DFT results

Task: estimate the TASK result for a near-interface O vacancy with added NH, for a-HfO$_2$ on a-SiO$_2$ (distance from interface 1 into the amorphous SiO$_2$: 5.5 Å) (remark: one site in one model; shallow levels aren't counted).
Answer: q for E$_{VBM}$ ≤ E$_F$ ≤ E$_{CBM}$ in a-HfO$_2$ 0.00 e

Task: estimate the r2SCAN result for Hf-on-Al substitutional defect near the amorphous HfO$_2$/amorphous Al$_2$O$_3$ heterointerface (a-Al$_2$O$_3$ side, 5.1 Å from interface 1, site with 5 O nearest neighbors) (remark: one site in one model; shallow levels aren't counted).
Answer: q for E$_{VBM}$ ≤ E$_F$ ≤ E$_{CBM}$ in a-HfO$_2$ 1 e